First-principles data

At the DFT (r2SCAN) level, C_O near the a-Al2O3/a-InGa3Zn2O8 interface (1.0 Å into the a-InGa3Zn2O8 from interface 1) (remark: one site in one model; one charge is only metastable; the glass itself may hold the carrier; includes a wider rearrangement of the stack; an unsure charge correction; the same calculation in HSE06 missed its lab check) shows an Et − Ev (+6/0), a-InGa3Zn2O8 of 2.02 eV. According to DFT (r2SCAN), interstitial oxygen near the interface between amorphous HfO2 and the underlying amorphous InGa3Zn2O8 (interface 1, 1.1 Å into a-InGa3Zn2O8, charge +2: bonded to 1 Hf + 1 O, charge -2: bonded to 1 Ga + 1 Hf + 1 In) (remark: one site in one model; the glass itself may hold the carrier; includes a wider rearrangement of the stack; not converged with the cell's size; the same calculation in HSE06 missed its lab check) has an Et − Ev (0/-2), a-InGa3Zn2O8 of 0.79 eV.